Simulation summary

We ran r2SCAN with HSE06 band edges on the N$_{O}$ defect in orthorhombic BaMgO$_{2}$ in Cmcm (4c site (0, 0.69, 0.25), most favorable growth conditions for this defect) and found that its formation energy in the +1 charge state with the Fermi level at the valence band maximum is -0.07 eV.
We ran r²SCAN on trigonal AcGe$_{2}$LiPt$_{2}$ in P$\bar{3}$m1 and found that its principal component of the electric field gradient at the platinum site is 12.1 ×10²¹ V/m² and its (V$_{xx}$ − V$_{yy}$)/V$_{zz}$ at the Pt site is 0.00.
When NiIrAu in P4/nmm is calculated with r²SCAN, the maximum magnon propagation speed is 34 km/s.
We ran r2SCAN+SOC on hole-type charge carriers in 27R-CSi and found that its S at carrier concentration 1e+20 cm⁻³ and T = 600 K is 297 μV K⁻¹ and its S at carrier concentration 1e+21 cm⁻³ and T = 600 K is 120 μV K⁻¹.
We ran r2SCAN+rVV10 on rhombohedral Bi$_{3}$NpRb$_{3}$S$_{8}$ in R$\bar{3}$m and found that its Rb 4p orbital occupancy per atom is 6.0, its band center ε_4p − E$_{VBM}$ of occupied Rb states is -10.83 eV, its Bi 6s orbital occupancy per atom is 2.0, its band center ε_6s − E$_{VBM}$ of occupied Bi states is -9.91 eV, its Bi 6p orbital occupancy per atom is 2.1 and its Np 6d orbital occupancy per atom is 2.3.
When tetragonal GaIrMg in I4mm is calculated with r²SCAN, the principal component of the electric field gradient at the iridium site is -15.7 ×10²¹ V/m² and the (V$_{xx}$ − V$_{yy}$)/V$_{zz}$ at the Ir site is 0.00.
When C44H24N4 in P-1 is calculated with r2SCAN+rVV10 shifted to the HSE06 gap, the 589 nm absorption coefficient due to k-conserving transitions is 16 per μm.
We ran r²SCAN on monoclinic Au$_{2}$Ca$_{6}$N in P2$_{1}$/c and found that its principal component of the electric field gradient at the gold site is 13.2 ×10²¹ V/m², its (V$_{xx}$ − V$_{yy}$)/V$_{zz}$ at the Au site is 0.24, its Au NQCC (absolute value) is 175 MHz and its highest pure quadrupole resonance frequency of gold is 88.4 MHz.
When rhombohedral AlBa$_{2}$Pt in R3m is calculated with r2SCAN+rVV10, the energy above the convex hull is 50 meV per atom, the E$_{coh}$ per atom is 4.21 eV per atom, the DOS at E$_{F}$ is 0.73 per eV per atom, the γ$_{bare}$ is 6.84 mJ/(mol K²) and the crystallographic density D$_{x}$ is 5.53 g/cm^3.
We ran HSE on W on Zn's site in Zn3WN4 in Pmn21 (site 4b at 0.25 0.33 0.5) and found that its (1+/0) thermodynamic transition level below the conduction band edge is 1.47 eV and its (0/1−) thermodynamic transition level below the conduction band edge is 0.95 eV.
We ran r2SCAN with HSE06 band edges on the Mg$_{In}$ defect in orthorhombic Ga$_{2}$InN$_{3}$ in Cmc2$_{1}$ (chemical potentials set by the host's decomposition products) and found that its ΔH$_{f}$ (E$_{F}$ = E$_{VBM}$ + E$_{g}$/2) is 0.88 eV.
When tetragonal BeCu$_{2}$SiTe$_{4}$ in I$\bar{4}$2m is calculated with GW (G₀W₀@r2SCAN), the theoretical minimum direct band gap is 1.18 eV, the theoretical SOC-corrected band gap is 0.80 eV and the theoretical min. direct gap (incl. SOC) is 1.00 eV.
We ran r2SCAN+rVV10 on tetragonal Bi$_{5}$SeSr$_{8}$ in I$\bar{4}$ and found that its total DOS at the Fermi energy calculated with SOC is 0.39 per eV per atom.
We ran HSE06+SOC on hole-type charge carriers in hexagonal BaSiZn in P6$_{3}$/mmc and found that its S at carrier concentration 1e+21 cm⁻³ and T = 300 K is 2 μV K⁻¹.
We ran r²SCAN on tetragonal Rh$_{5}$Ta$_{4}$ in I4/mmm and found that its first (lowest) plasmon energy is 23.25 eV and its width of the hyperbolic region is 0.00 eV.
When monoclinic InO$_{2}$V in C2/m is calculated with r²SCAN, the Curie–Weiss temperature is -6.9 K.
We ran r2SCAN+SOC on hole-type charge carriers in monoclinic La$_{2}$S$_{6}$ScY in P2$_{1}$/c and found that its max. power factor/τ (Seebeck magnitude ≥ 100 μV/K, T = 600 K) is 14 ×10¹⁰ W/(m K² s).
When catangasite (Ca$_{3}$Ga$_{3}$O$_{14}$Si$_{2}$Ta) is calculated with r²SCAN, the conduction-band polaron mass is 2.7 m_0.
When the 193Ir Mössbauer spectrum of monoclinic 6H-perovskite Ba$_{3}$CaIr$_{2}$O$_{9}$ is calculated with r²SCAN, the electric quadrupole splitting at the iridium nucleus is 3.23 mm/s, the principal component of the electric field gradient at the iridium site is 21.0 ×10²¹ V/m² and the (V$_{xx}$ − V$_{yy}$)/V$_{zz}$ at the Ir site is 0.03.
We ran r²SCAN on orthorhombic Mn$_{2}$N in Cmcm and found that its maximum sphere-projected spin moment is 3.22 Bohr magnetons. As measured, Mn2N (orthorhombic, Pbcn) has an ordered moment of 1.6 μB (for Mn, 120 K).
We ran r2SCAN+SOC on orthorhombic B$_{2}$FeMo$_{2}$ in Immm and found that its magnetocrystalline anisotropy constant is 0.22 MJ/m³ and its E$_{MCA}$ is 0.071 meV per magnetic atom.
We ran r2SCAN+SOC on orthorhombic HfTe$_{5}$ in Cmcm (remark: The undoped crystal's own electrons and holes change the coefficient by 10 μV/K or more up to 10¹⁹ per cm³ at 300 K, up to 10²⁰ at 600 K and up to 10²⁰ at 900 K, and the second set's often at heavier doping and lower temperature too. Those values, of which some even have their sign reversed, hang on the overlap, and on giving electrons and holes the same relaxation time. r2SCAN can close a real gap. HSE06 gives these bands a gap of 0.06 eV) and found that its intrinsic Seebeck coefficient at 900 K is -50 μV K⁻¹.
We ran GGA-PBEsol on rock-salt SmS in Fm-3m (4f electrons in the valence) and found that its spin moment per Sm atom is 5.57 Bohr magnetons.
We ran r²SCAN on orthorhombic BCaLaO$_{4}$ in Pnma (at 300 kelvin) and found that its cutoff frequency for 90% of the phonon heat transport in 100 nm grains is 342 1/cm.
When monoclinic Cl$_{5}$Cs$_{6}$ in C2/m is calculated with r2SCAN+rVV10 shifted to the HSE06 gap, the theoretical absorption onset energy minus bandgap is 0.19 eV, the direct absorption onset at α = 10 μm⁻¹ is 0.98 eV, the 589 nm absorption coefficient due to k-conserving transitions is 6.7 per μm and the maximum theoretical PV efficiency for a 0.5-micrometer-thick absorber (direct absorption only) is 16.7 %.
When SiC(100) [F$\bar{4}$3m]/orthorhombic OsP$_{2}$(101) is calculated with r2SCAN+rVV10, the shortest distance across the interface is 1.77 Å.
We ran r²SCAN on monoclinic Co$_{2}$MgY$_{2}$ in C2/c and found that its magnon band width is 649 meV, its maximum magnon propagation speed is 78 km/s and its lowest magnon velocity is 48 km/s.
When orthorhombic B$_{4}$Fe$_{2}$IrRh$_{2}$Y$_{2}$ in Fmmm is calculated with r2SCAN+SOC, the magnetocrystalline anisotropy constant is 0.0071 MJ/m³ and the E$_{MCA}$ is 0.0031 meV per magnetic atom.
We ran r2SCAN+U on tetragonal CrO$_{3}$Sr in I4/mcm and found that its energy above the convex hull is 32 meV per atom and its crystallographic density D$_{x}$ is 5.59 g/cm^3.
When interstitial Bi in CaBi2O4 in C2/c is calculated with HSE (remark: further charges may be stable), the (4+/3+) thermodynamic transition level above the valence band edge is 0.29 eV, the (4+/3+) thermodynamic transition level below the conduction band edge is 3.38 eV, the (3+/1+) thermodynamic transition level above the valence band edge is 2.28 eV, the (3+/1+) thermodynamic transition level below the conduction band edge is 1.39 eV, the (1+/1−) thermodynamic transition level above the valence band edge is 2.37 eV and the (1+/1−) thermodynamic transition level below the conduction band edge is 1.30 eV.
We ran r2SCAN with HSE06 band edges on K on Ba's site in Ba2MgMoO6 in Fm-3m (in the growth that favours it most) and found that its ΔH$_{f}$ (E$_{F}$ = E$_{VBM}$ + E$_{g}$/2) is 0.93 eV.
We ran r2SCAN+SOC on monoclinic Cu$_{6}$MnZn in C2/m and found that its Mn orbital magnetic moment (spin quantization axis along b) is 0.011 Bohr magnetons and its orbital moment of Mn with magnetisation in the [1 0 −0.18] direction is 0.011 Bohr magnetons.